DFT results

LDA (VWN) predicts that orthorhombic NaAgO2 (space group Pmmm) (remark: doubtful: the gap is so narrow that the bands may be inverted) has a harmonic mean of the directional hole effective masses of 1.863 m₀.
r2SCAN+D3(BJ) gives monoclinic C4S6 (space group P2_1/c) (remark: doubtful) an electron effective mass m* of 1.57 m₀.
r2SCAN+D4+SOC predicts that monoclinic InB3N3Sb (space group Cm) has an average DOS within approximately ±0.2 eV of the Fermi level of 0.167 states/eV per atom.
MS-B86bl gives tetragonal AuCu2AsSe4 (space group P-42m) an optical reflectance for 589 nm light of 41.73 %, a refractive index n (λ = 589 nm) of 2.495, an extinction coefficient κ (λ = 589 nm) of 2.216, a refractive index n (λ = 193 nm) of 1.826 and an extinction coefficient κ (λ = 193 nm) of 1.997.
MACE-MPA-0 (machine-learned potential) predicts that hexagonal Ag12Al5In (space group P-62m) (remark: without LO-TO splitting) has a highest Γ-point phonon frequency of 242 cm⁻¹.
vdW-DF3-opt2 predicts that monoclinic Tl2YBiS4 (space group P2/m) has an average volume per atom of 26.4 Å^3/atom.
HSE06 gives orthorhombic WCrPt6 (space group Pmm2) a magnetic moment per atom of 0.00 μ_B/atom.
HSE06 predicts that monoclinic WSe3O12 (space group C2) (-1% uniaxial strain along [001]) has a theoretical E_g (direct) of 1.738 eV, an energy difference ΔE with respect to the unstrained lattice of 0.915 meV/atom and a uniaxial stress (+ tensile, − compressive) of -2.790 GPa.
LDA gives Ti2ZnN (space group P63/mmc) an average DOS within approximately ±0.2 eV of the Fermi level of 0.535 states/eV per atom.
PET-MAD-S 1.6 (machine-learned potential) predicts that 4H-Ge (space group P63/mmc) (+3% uniaxial strain along [0001]) has an energy difference ΔE with respect to the unstrained lattice of 7.633 meV/atom and a uniaxial stress (+ tensile, − compressive) of 3.490 GPa.
LDA predicts that tetragonal Zr3Ru2Pt (space group P4/mmm) (+1% biaxial strain in the (001) plane) has a theoretical band gap E_g of 0.00 eV.
MACE-MPA-0 (machine-learned potential) predicts that tetragonal Ba3GeO4 (space group P4/mmm) has a K_0 of 61 GPa.
r²SCAN predicts that monoclinic Fe2Pd2Ni5 (space group C2/m) (+1.5% biaxial strain in the (010) plane) has a magnetic moment per atom of 1.16 μ_B/atom.
RPA@r2SCAN gives trigonal MnSb2O6 (space group P-31m) a formation energy from the elements of -1.70 eV per atom.
GGA-PBEsol gives Hf2Ti3CN4 (space group I4mm) (-3% biaxial strain in the (110) plane, other dimensions held) an average DOS within approximately ±0.2 eV of the Fermi level of 0.322 states/eV per atom, an energy difference ΔE with respect to the unstrained lattice of 46.18 meV/atom and a mean in-plane stress σ_∥ (positive = tensile) of -25.45 GPa.
EAM (force field) predicts that orthorhombic Fe5Pt4Pd (space group Pmmm) (remark: without LO-TO splitting) has a highest Γ-point phonon frequency of 241 cm⁻¹.